DFT results

crystal  space group  functional  remark  result
CoSb2-type RhP2  -  HSE06 + spin-orbit coupling  -  conductivity-to-relaxation-time ratio (undoped, most conductive direction, 600 K) 0.0079 ×10¹⁸ per Ω m s; conductivity-to-relaxation-time ratio (undoped, most conductive direction, 900 K) 0.21 ×10¹⁸ per Ω m s; second-largest eigenvalue of the σ/τ tensor at zero doping and 600 K 0.0060 ×10¹⁸ per Ω m s; second-largest eigenvalue of the σ/τ tensor at zero doping and 900 K 0.15 ×10¹⁸ per Ω m s; undoped σ/τ along the least conducting axis at 600 K 0.0047 ×10¹⁸ per Ω m s; undoped σ/τ along the least conducting axis at 900 K 0.14 ×10¹⁸ per Ω m s
CuYBaTe2S  Cmcm  r²SCAN + spin-orbit coupling  The undoped crystal's own electrons and holes change the coefficient by 10 μV/K or more up to 10¹⁹ per cm³ at 900 K, and the second set's often at heavier doping and lower temperature too. Those values hang on the gap, and on giving electrons and holes the same relaxation time. r2SCAN usually makes a gap too narrow. HSE06 gives these bands a gap of 1.06 eV  intrinsic electrical conductivity in the a direction divided by the relaxation time at 600 K 0.0073 ×10¹⁸ per Ω m s; intrinsic electrical conductivity in the a direction divided by the relaxation time at 900 K 0.13 ×10¹⁸ per Ω m s; ratio of b-axis electrical conductivity to relaxation time at 600 K without doping 0.0037 ×10¹⁸ per Ω m s; ratio of b-axis electrical conductivity to relaxation time at 900 K without doping 0.065 ×10¹⁸ per Ω m s; undoped electrical conductivity over relaxation time along the c axis at 600 K 0.0021 ×10¹⁸ per Ω m s; undoped electrical conductivity over relaxation time along the c axis at 900 K 0.036 ×10¹⁸ per Ω m s
Pt2CuS4  P2/m  HSE06 + spin-orbit coupling  -  conductivity-to-relaxation-time ratio (undoped, most conductive direction, 600 K) 0.00081 ×10¹⁸ per Ω m s; conductivity-to-relaxation-time ratio (undoped, most conductive direction, 900 K) 0.046 ×10¹⁸ per Ω m s; second-largest eigenvalue of the σ/τ tensor at zero doping and 600 K 0.00037 ×10¹⁸ per Ω m s; second-largest eigenvalue of the σ/τ tensor at zero doping and 900 K 0.019 ×10¹⁸ per Ω m s; undoped σ/τ along the least conducting axis at 600 K 0.00029 ×10¹⁸ per Ω m s; undoped σ/τ along the least conducting axis at 900 K 0.016 ×10¹⁸ per Ω m s
DyTlSe2  R-3m  r²SCAN + spin-orbit coupling  -  relaxation-time-normalized electrical conductivity of the undoped crystal at 900 K 0.0020 ×10¹⁸ per Ω m s
CuAlOSe  P4/nmm  r²SCAN + spin-orbit coupling  The undoped crystal's own electrons and holes change the coefficient by 10 μV/K or more up to 10²¹ per cm³ at 300 K, up to 10²¹ at 600 K and up to 10²¹ at 900 K, and the second set's often at heavier doping and lower temperature too. Those values hang on the overlap, and on giving electrons and holes the same relaxation time. r2SCAN can close a real gap. HSE06 gives these bands no gap  intrinsic electrical conductivity in the a direction divided by the relaxation time at 300 K 110 ×10¹⁸ per Ω m s; intrinsic electrical conductivity in the a direction divided by the relaxation time at 600 K 120 ×10¹⁸ per Ω m s; intrinsic electrical conductivity in the a direction divided by the relaxation time at 900 K 130 ×10¹⁸ per Ω m s; undoped electrical conductivity over relaxation time along the c axis at 300 K 20 ×10¹⁸ per Ω m s; undoped electrical conductivity over relaxation time along the c axis at 600 K 18 ×10¹⁸ per Ω m s; undoped electrical conductivity over relaxation time along the c axis at 900 K 16 ×10¹⁸ per Ω m s
ordered Ga0.5Al0.5Te  P-6m2  r²SCAN + spin-orbit coupling  The undoped crystal's own electrons and holes change the coefficient by 10 μV/K or more up to 10¹⁸ per cm³ at 900 K, and the second set's often at heavier doping and lower temperature too. Those values hang on the gap, and on giving electrons and holes the same relaxation time. r2SCAN usually makes a gap too narrow. HSE06 gives these bands a gap of 1.10 eV  relaxation-time-normalized electrical conductivity of the undoped crystal at 600 K 0.0036 ×10¹⁸ per Ω m s; relaxation-time-normalized electrical conductivity of the undoped crystal at 900 K 0.073 ×10¹⁸ per Ω m s
CoLaC2  Cc  HSE06 + spin-orbit coupling  -  undoped σ/τ along the least conducting axis at 300 K 0.0062 ×10¹⁸ per Ω m s; undoped σ/τ along the least conducting axis at 600 K 0.26 ×10¹⁸ per Ω m s; undoped σ/τ along the least conducting axis at 900 K 1.0 ×10¹⁸ per Ω m s
ordered In0.25Ga0.75N  P3m1  r²SCAN + spin-orbit coupling  The undoped crystal's own electrons and holes change the coefficient by 10 μV/K or more up to 10¹⁸ per cm³ at 900 K, and the second set's often at heavier doping and lower temperature too. Those values hang on the gap, and on giving electrons and holes the same relaxation time. r2SCAN usually makes a gap too narrow. HSE06 gives these bands a gap of 1.85 eV  relaxation-time-normalized electrical conductivity of the undoped crystal at 600 K 0.00022 ×10¹⁸ per Ω m s; relaxation-time-normalized electrical conductivity of the undoped crystal at 900 K 0.012 ×10¹⁸ per Ω m s
Ag2GeSiTe4  Fmm2  r²SCAN + spin-orbit coupling  The undoped crystal's own electrons and holes change the coefficient by 10 μV/K or more up to 10¹⁸ per cm³ at 300 K, up to 10¹⁹ at 600 K and up to 10²⁰ at 900 K, and the second set's often at heavier doping and lower temperature too. Those values, of which some even have their sign reversed, hang on the gap, and on giving electrons and holes the same relaxation time. r2SCAN usually makes a gap too narrow. HSE06 gives these bands a gap of 0.41 eV  undoped electrical conductivity over relaxation time along the c axis at 300 K 0.092 ×10¹⁸ per Ω m s; undoped electrical conductivity over relaxation time along the c axis at 600 K 0.62 ×10¹⁸ per Ω m s; undoped electrical conductivity over relaxation time along the c axis at 900 K 1.5 ×10¹⁸ per Ω m s
Pt3Ba2O8  C2/m  r²SCAN + spin-orbit coupling  The undoped crystal's own electrons and holes change the coefficient by 10 μV/K or more up to 10¹⁸ per cm³ at 900 K, and the second set's often at heavier doping and lower temperature too. Those values hang on the gap, and on giving electrons and holes the same relaxation time. r2SCAN usually makes a gap too narrow. HSE06 gives these bands a gap of 2.56 eV  relaxation-time-normalized electrical conductivity of the undoped crystal at 600 K 8.2e-05 ×10¹⁸ per Ω m s; relaxation-time-normalized electrical conductivity of the undoped crystal at 900 K 0.0060 ×10¹⁸ per Ω m s
NbScMg2N4  P2/m  HSE06 + spin-orbit coupling  -  conductivity-to-relaxation-time ratio (undoped, most conductive direction, 600 K) 0.00019 ×10¹⁸ per Ω m s; conductivity-to-relaxation-time ratio (undoped, most conductive direction, 900 K) 0.013 ×10¹⁸ per Ω m s; second-largest eigenvalue of the σ/τ tensor at zero doping and 600 K 0.00013 ×10¹⁸ per Ω m s; second-largest eigenvalue of the σ/τ tensor at zero doping and 900 K 0.0095 ×10¹⁸ per Ω m s; undoped σ/τ along the least conducting axis at 600 K 6.3e-05 ×10¹⁸ per Ω m s; undoped σ/τ along the least conducting axis at 900 K 0.0043 ×10¹⁸ per Ω m s
MgCaBaTe3  Cmcm  r²SCAN + spin-orbit coupling  -  relaxation-time-normalized electrical conductivity of the undoped crystal at 900 K 0.00016 ×10¹⁸ per Ω m s
defect chalcopyrite Al2ZnTe4  -  r²SCAN + spin-orbit coupling  -  intrinsic electrical conductivity in the a direction divided by the relaxation time at 900 K 7.3e-05 ×10¹⁸ per Ω m s; undoped electrical conductivity over relaxation time along the c axis at 900 K 8e-05 ×10¹⁸ per Ω m s
Sn2Ni2NbSc  R3m  r²SCAN + spin-orbit coupling  The undoped crystal's own electrons and holes change the coefficient by 10 μV/K or more up to 10¹⁹ per cm³ at 600 K and up to 10²⁰ at 900 K, and the second set's often at heavier doping and lower temperature too. Those values, of which some even have their sign reversed, hang on the gap, and on giving electrons and holes the same relaxation time. HSE06 gives these bands a gap of 0.60 eV  intrinsic electrical conductivity in the a direction divided by the relaxation time at 300 K 0.00032 ×10¹⁸ per Ω m s; intrinsic electrical conductivity in the a direction divided by the relaxation time at 600 K 0.13 ×10¹⁸ per Ω m s; intrinsic electrical conductivity in the a direction divided by the relaxation time at 900 K 1.1 ×10¹⁸ per Ω m s; undoped electrical conductivity over relaxation time along the c axis at 300 K 0.00019 ×10¹⁸ per Ω m s; undoped electrical conductivity over relaxation time along the c axis at 600 K 0.072 ×10¹⁸ per Ω m s; undoped electrical conductivity over relaxation time along the c axis at 900 K 0.64 ×10¹⁸ per Ω m s
CrBa3N3  P63/m  r²SCAN + spin-orbit coupling  The undoped crystal's own electrons and holes change the coefficient by 10 μV/K or more up to 10²⁰ per cm³ at 300 K, up to 10²¹ at 600 K and up to 10²¹ at 900 K, and the second set's often at heavier doping and lower temperature too. Those values, of which some even have their sign reversed, hang on the overlap, and on giving electrons and holes the same relaxation time. r2SCAN can close a real gap. HSE06 gives these bands no gap  relaxation-time-normalized electrical conductivity of the undoped crystal at 300 K 29 ×10¹⁸ per Ω m s; relaxation-time-normalized electrical conductivity of the undoped crystal at 600 K 30 ×10¹⁸ per Ω m s; relaxation-time-normalized electrical conductivity of the undoped crystal at 900 K 30 ×10¹⁸ per Ω m s
CdAg2SiSe2S2  Fmm2  HSE06 + spin-orbit coupling  -  intrinsic electrical conductivity in the a direction divided by the relaxation time at 900 K 0.00055 ×10¹⁸ per Ω m s; ratio of b-axis electrical conductivity to relaxation time at 900 K without doping 0.00047 ×10¹⁸ per Ω m s; undoped electrical conductivity over relaxation time along the c axis at 900 K 0.00034 ×10¹⁸ per Ω m s
BaTl2  P63/mmc  HSE06 + spin-orbit coupling  -  relaxation-time-normalized electrical conductivity of the undoped crystal at 300 K 37 ×10¹⁸ per Ω m s; relaxation-time-normalized electrical conductivity of the undoped crystal at 600 K 44 ×10¹⁸ per Ω m s; relaxation-time-normalized electrical conductivity of the undoped crystal at 900 K 52 ×10¹⁸ per Ω m s
Zn2GeTe4  I-42m  r²SCAN + spin-orbit coupling  The undoped crystal's own electrons and holes change the coefficient by 10 μV/K or more up to 10¹⁸ per cm³ at 600 K and up to 10¹⁹ at 900 K, and the second set's often at heavier doping and lower temperature too. Those values hang on the gap, and on giving electrons and holes the same relaxation time. r2SCAN usually makes a gap too narrow. HSE06 gives these bands a gap of 0.88 eV  relaxation-time-normalized electrical conductivity of the undoped crystal at 300 K 8.3e-05 ×10¹⁸ per Ω m s; relaxation-time-normalized electrical conductivity of the undoped crystal at 600 K 0.031 ×10¹⁸ per Ω m s; relaxation-time-normalized electrical conductivity of the undoped crystal at 900 K 0.30 ×10¹⁸ per Ω m s
SbS  P-3m1  HSE06 + spin-orbit coupling  -  intrinsic electrical conductivity in the a direction divided by the relaxation time at 300 K 4.1 ×10¹⁸ per Ω m s; intrinsic electrical conductivity in the a direction divided by the relaxation time at 600 K 8.3 ×10¹⁸ per Ω m s; intrinsic electrical conductivity in the a direction divided by the relaxation time at 900 K 11 ×10¹⁸ per Ω m s
CdBaGe  P63/mmc  HSE06 + spin-orbit coupling  -  relaxation-time-normalized electrical conductivity of the undoped crystal at 300 K 10 ×10¹⁸ per Ω m s; relaxation-time-normalized electrical conductivity of the undoped crystal at 600 K 14 ×10¹⁸ per Ω m s; relaxation-time-normalized electrical conductivity of the undoped crystal at 900 K 18 ×10¹⁸ per Ω m s
Ge3Se2S  C2/m  HSE06 + spin-orbit coupling  -  conductivity-to-relaxation-time ratio (undoped, most conductive direction, 300 K) 0.042 ×10¹⁸ per Ω m s; conductivity-to-relaxation-time ratio (undoped, most conductive direction, 600 K) 0.74 ×10¹⁸ per Ω m s; conductivity-to-relaxation-time ratio (undoped, most conductive direction, 900 K) 2.6 ×10¹⁸ per Ω m s; second-largest eigenvalue of the σ/τ tensor at zero doping and 300 K 0.040 ×10¹⁸ per Ω m s; second-largest eigenvalue of the σ/τ tensor at zero doping and 600 K 0.74 ×10¹⁸ per Ω m s; second-largest eigenvalue of the σ/τ tensor at zero doping and 900 K 2.6 ×10¹⁸ per Ω m s
Ba2MgBi2  Cmc21  HSE06 + spin-orbit coupling  -  intrinsic electrical conductivity in the a direction divided by the relaxation time at 300 K 9.2e-05 ×10¹⁸ per Ω m s; intrinsic electrical conductivity in the a direction divided by the relaxation time at 600 K 0.032 ×10¹⁸ per Ω m s; intrinsic electrical conductivity in the a direction divided by the relaxation time at 900 K 0.33 ×10¹⁸ per Ω m s; ratio of b-axis electrical conductivity to relaxation time at 300 K without doping 7.7e-05 ×10¹⁸ per Ω m s; ratio of b-axis electrical conductivity to relaxation time at 600 K without doping 0.018 ×10¹⁸ per Ω m s; ratio of b-axis electrical conductivity to relaxation time at 900 K without doping 0.14 ×10¹⁸ per Ω m s
AuBiOS  C2/m  HSE06 + spin-orbit coupling  -  undoped σ/τ along the least conducting axis at 300 K 0.20 ×10¹⁸ per Ω m s; undoped σ/τ along the least conducting axis at 600 K 0.75 ×10¹⁸ per Ω m s; undoped σ/τ along the least conducting axis at 900 K 1.5 ×10¹⁸ per Ω m s
ScAuBaSe3  P21/m  r²SCAN + spin-orbit coupling  The undoped crystal's own electrons and holes change the coefficient by 10 μV/K or more up to 10¹⁹ per cm³ at 600 K and up to 10²⁰ at 900 K, and the second set's often at heavier doping and lower temperature too. Those values, of which some even have their sign reversed, hang on the gap, and on giving electrons and holes the same relaxation time. r2SCAN usually makes a gap too narrow. HSE06 gives these bands a gap of 0.87 eV  conductivity-to-relaxation-time ratio (undoped, most conductive direction, 300 K) 0.0022 ×10¹⁸ per Ω m s; conductivity-to-relaxation-time ratio (undoped, most conductive direction, 600 K) 0.23 ×10¹⁸ per Ω m s; conductivity-to-relaxation-time ratio (undoped, most conductive direction, 900 K) 1.3 ×10¹⁸ per Ω m s; second-largest eigenvalue of the σ/τ tensor at zero doping and 300 K 0.0010 ×10¹⁸ per Ω m s; second-largest eigenvalue of the σ/τ tensor at zero doping and 600 K 0.13 ×10¹⁸ per Ω m s; second-largest eigenvalue of the σ/τ tensor at zero doping and 900 K 0.76 ×10¹⁸ per Ω m s